Within PET-OMat-S (machine-learned potential), CrPt5 (P4/mmm) (remark: without LO-TO splitting) is found to have a highest phonon wavenumber at q = 0 (without LO–TO splitting) of 259 cm^-1.
SrCrS2 (P4/nmm) (on the lattice of BaCrS2) was studied in r2SCAN, where its net magnetic moment μ equals 1.0 μB per atom.
Within HSE06+D3, LiSbO2 (P4/nmm) is found to have a mass per unit volume of 5.144 g cm⁻³, a mean nearest-neighbour distance of 2.011 angstrom, a cell parameter a of 3.302 angstrom, a c-axis lattice parameter of 9.513 angstrom and a first-shell ⟨d⟩ at the Sb site of 1.913 angstrom.
Within rMS-RPBEl, Sr3GeO (Pnma) (-1.2% uniaxial strain along [010]) is found to have a theoretical energy band gap of 0.5 eV.
Within HSE06, Mg6SeS2Te3 (P31m) (-0.5% biaxial strain in the (0001) plane) is found to have an out-of-plane strain ε⊥ for the (0001) orientation of 0.429 %.
Zn10PdNi (Imm2) (+0.75% uniaxial strain along [010]) was studied in r2SCAN, where its density of states N(E) averaged over approximately EF ± 0.4 eV equals 0.274 states/eV per atom, its ΔE vs. the undeformed cell equals 0.364 meV atom⁻¹ and its uniaxial stress σ (positive in tension) equals 1.064 GPa.
Within r2SCAN, Ti2ScBa3O9 (P-3m1) (on the lattice of Ba3ScMn2O9) is found to have a theoretical energy band gap of 0.0 eV.
Within PBEsol0, GeCl3 (R-3) is found to have a theoretical smallest valence-to-conduction band gap at the same k-point of 5.548 eV and a median of the energy distribution of optical transitions of 10.85 eV.